Within r2SCAN+U, a disordered solid solution of Bi2Fe2.5Al1.5O9 in Pbam is found to have an enthalpy of formation of -2.02 eV atom⁻¹.
O at the P position (OP) in AlP3Sr3 in Cmce (8f site at (0, 0.21, 0.4)) was studied in r2SCAN+rVV10 with HSE06 band edges (remark: further charges may be stable), where its transition level (1+/1-) above Ev equals 1.73 eV and its transition level (1+/1-) below Ec equals 0.07 eV.
A disordered solid solution of CaMoxMn1−xO3 (x = 0.5) in Pnma was studied in r2SCAN+U, where its mean nearest-neighbor Mo–O bond distance equals 1.97 Å and its mean nearest-neighbor Mn–O bond distance equals 2.05 Å.
The B–B complex (BSi–BSi) in zinc-blende GeSi (alloy in an ordered configuration) was studied in DFT (r2SCAN) (remark: B_Si–B_Si(-2) can rearrange into a lower defect), where its lowest energy found at a separation of 5.55 Å relative to the nearest-neighbor pair (charge state -2) equals -0.16 eV.
Cl at the O position (ClO) in BaO9Ti4 in Pmmn (4e (0.25, 0.6, 0.94)) was studied in DD-RSH-CAM (remark: further charges may be stable), where its full width at half maximum of the emission band at 300 K for hole capture at charge 0 equals 0.74 eV.
Within r2SCAN with HSE06 band edges, a vacancy on the Ga sublattice (VGa) in Ga12O19Sr in P6_3/mmc (Wyck. 2a, frac. coords. 0 0 0) (remark: further charges may be stable; By its imaginary polar vibration the perfect crystal would distort at 0 K, and these numbers are for the undistorted form) is found to have a no. of unpaired e⁻ (charge +1) of 0.00, a no. of unpaired e⁻ (charge -1) of 0.00, a no. of unpaired e⁻ (charge -2) of 1 and a no. of unpaired e⁻ (charge -3) of 0.00.
O at the As position (OAs) in As5Co5Ta4 in I-4 (2c (0, 0.5, 0.25)) was studied in r2SCAN with HSE06 band edges, where its no. of unpaired e⁻ (charge +1) equals 0.00, its no. of unpaired e⁻ (charge 0) equals 1, its no. of unpaired e⁻ (charge -1) equals 0.00 and its no. of unpaired e⁻ (charge -2) equals 1.
Within DFT (r2SCAN), the Ni2SnY2(0 1 1) surface in Immm (YNi-terminated, with Sn beneath) is found to have a specific surface energy of 1.35 J m-2.
Within hybrid DFT (HSE06), the O–vacancy complex (ON–VSi) in N2OSi2 in Cmc2_1 (remark: O_N–v_Si(-3) may not be converged; O_N–v_Si can rearrange into a lower defect; some electrons of O_N(-3) may be the host's own; v_Si(-4) may not be converged; v_Si can rearrange into a lower defect) is found to have a pairing energy (positive = bound) for EF at the CBM of 0.61 eV.
Ba on Rb's site in Rb3Pr3P4S16 in P-1 (site 2i at 0.23 0.42 0.65, in the growth that favours it most) was studied in r2SCAN+rVV10 with HSE06 band edges (remark: further charges may be stable), where its formation energy (EF = Eg/2) equals 0.54 eV.
Mo2O6Ta in P4_2nm was studied in r2SCAN+U, where its computed minimum direct energy gap equals 1.07 eV and its computed band gap in the presence of spin-orbit coupling equals 0.93 eV.
Within DFT (r2SCAN), the Al3N2Sc9(10-10) surface in P-3m1 (terminated by 2 Sc, with ScAlN, 2 Sc and ScAlN beneath and, on the other side, ScAl-terminated, with 2 Sc beneath) is found to have an average surface energy of 1.53 J m-2 and a mean tensile surface stress τ (in-plane average) of 1.0 N/m.
The (010) surface of Y4In2O in P21/m (ending in half a plane of Y over Y2In2O) was studied in DFT (r2SCAN), where its vacuum work function equals 2.68 eV.
Within r2SCAN with HSE06 band edges, interstitial O in LiCuCO3 in P21/c (in the growth that favours it most) (remark: further charges may be stable) is found to have a formation energy (EF = Eg/2) of 1.29 eV.
Within DFT (r2SCAN), a disordered solid solution of Zr5Si0.75Ir2.25 in P6_3/mcm is found to have a mean nearest-neighbor Zr–Si bond distance of 2.88 Å, a mean nearest-neighbor Zr–Ir bond distance of 2.87 Å, an average NN distance d(Si–Si) of 3.36 Å, a mean nearest-neighbor Si–Ir bond distance of 3.37 Å and an average NN distance d(Ir–Ir) of 3.19 Å.
Within r2SCAN+U, the O9P2SiV(1 0 0) surface in P4/ncc (terminated by half a layer of O, with P, half a layer of O, O, O, VSiO, O, O, 2 O, P, P, 2 O and O beneath) is found to have a surface relaxation Δz of the outer O atoms (relative to the slab center, outward positive) of 0.03 Å.